DFT results

With r²SCAN-D4//PBE0-D3(BJ), we obtain for the gas-phase reaction SiH3(OEt) → SiH2 + EtOH (remark: not checked against measurements) a reaction enthalpy ΔHr at T = 298 K of 332.3 kJ/mol.